Computed values

## the Cu vacancy on fcc Cu(311), in a larger cell of 165 sites, ideal cut
PBEsol results
remark: the same calculation in r2SCAN missed its lab check on pure metals' adatoms
migration barrier (along [0-11]): 0.59 eV
migration barrier (across [0-11]): 0.94 eV

## ZnO (P6₃mc, hexagonal), Zn-site Co at an IDB* on the (101̄0) plane, q = 0
HSE06 on r2SCAN geometries results
remark: not checked against measurements
segregation energy (on the site nearest the fault plane, negative if bound): 0.000 eV

## SiO₂(101) surface (α-cristobalite) bearing 4.9 OH/nm² as single silanols, reaction O-Hf(NEtMe)3* + H2S → O-Hf(NEtMe)2(SH)* + HNEtMe (co-reactant's ligand exchange; following O-H* + Hf(NEtMe)4 → O-Hf(NEtMe)3* + HNEtMe; the grafted Hf is bonded to one O and one OH of the surface), periodic surface cell, 1.63 nm²
ωB97M-V//r2SCAN+rVV10 results
remark: r2SCAN+rVV10 missed its lab check on barriers; a lower path may exist; the saddle may be that of another motion
activation barrier (from the adsorbed state): 0.51 eV
transition-state energy (relative to the separated reactants): 0.05 eV
reverse barrier (from the adsorbed products): 0.71 eV
overall barrier (largest rise from any state to a later one, desorption included): 0.53 eV

## aqueous-phase Zn–O bond scission by H₃PO₄ in the Zn(OH)(H₂O)₂–OZn(OH)(H₂O)₂ cluster model of In-, Ga-, Zn- or Sn-based oxides (IGZO, ITO, etc.), 3 extra explicit H2O, [etchant] = 1 M, incoming ligand coordinates to the metal first
ωB97M-V/SMD//B3LYP-D4 results
remark: this method missed its lab check; the metal has fewer neighbors than in many solids, so may react far more easily than its film; the metal may hold too few waters; ωB97M-V's barriers on metals are below measured ones; forms with a further bridge, which can be much lower, were left out
gas-phase electronic part of the Gibbs energy barrier at 25 °C: 147.5 kJ/mol
continuum solvation part of the Gibbs energy barrier at 25 °C: -105.2 kJ/mol
zero-point part of the Gibbs energy barrier at 25 °C: -9.6 kJ/mol
thermal enthalpy part of the Gibbs energy barrier at 25 °C: -1.1 kJ/mol
entropic (-TΔS) part of the Gibbs energy barrier at 25 °C: -0.1 kJ/mol

## interstitial H in amorphous In-Ga-Zn oxide (In:Ga:Zn = 1:3:2), mean over O sites bonded to 1 In + 2 Ga + 1 Zn
r2SCAN results
remark: a learned potential made the glass; not checked against measurements
energy relative to the average O site (charge +1): 0.22 eV

## monoclinic HfO2(010) between TiN(001) electrodes with 3.7 more O per nm², Ti atom (bonded to 1 H at 1.97 Å and 5 N at 2.02 to 2.17 Å; bonded to the added H; 4.1 Å into the electrode from the electrode's outer plane) at interstitial H (2.7 Å into the electrode from the electrode's outer plane) in a stack
r2SCAN ΔSCF results
remark: atoms' shifts narrowly missed their lab check; one small model of the interface
core-level Ti 2p3/2 binding energy (from the Fermi level, calibrated to one measured line): 454.80 eV
core-level Ti 2p binding-energy shift (relative to the mean line inside the electrode without the defect): -0.17 eV

## aqueous [Ni(C3H4N2)2(H2O)4]²⁺, octahedral, triplet, ligand bound by 2 ring N, protonated at ring N ×2; ligand, in any protonation state: imidazole
B3LYP-D4/C-PCM with 12 explicit outer waters results
mean bond length from Ni to the ligand's ring N: 2.058 Å
mean bond length from Ni to water: 2.132 Å
number of hydrogen bonds donated to the outer waters: 9
number of hydrogen bonds accepted from the outer waters: 1

## Zn in place of one Si atom 0.5 Å below the Si-terminated tetragonal MoSi2(112) surface
RPBE on rescaled rev-vdW-DF2 geometries results
remark: the same calculation in rev-vdW-DF2 missed its lab check on pure metals
substitution energy (Zn taken from solid Zn, Si returned to solid Si): 0.21 eV
segregation energy (from the like site 4.4 Å deep, negative if this site is favored): -1.03 eV

## monoclinic ZrO2 (P21/c), Os on Zr's site, net spin 1 μB at charge +3 and 2 μB at charge +2
HISS results
remark: the host also self-traps holes; such barriers missed their lab check, and real ones can be far lower
classical capture barrier from the configuration-coordinate curves (hole capture at charge +2): 0.00 eV
Marcus capture barrier (hole capture at charge +2): 0.01 eV

## gas-phase dissociative ionization e⁻ + AlEtCl → AlCl⁺ + C2H5 + 2 e⁻
ωB97M-V//ωB97X-D3(BJ) results
remark: not checked against measurements
thermochemical threshold energy at 0 K: 10.38 eV

## CuAu-ordered GaAlAs₂, Au_Ga center, alloy with ordered site occupancies
r2SCAN with HSE06 band edges results
remark: such peaks were too low in GaN
emission peak if radiative (hole capture at charge -2): 0.94 eV

## H-terminated Si(100)-(2×1), one H per dimer atom, after substituting Br for 0.8 H per nm², 1.18 nm^2 surface supercell
r2SCAN+rVV10 results
mean Bader charge (added Br bonded to 1 Si): -0.70 e
mean Br-Si bond length (added Br bonded to 1 Si): 2.253 Å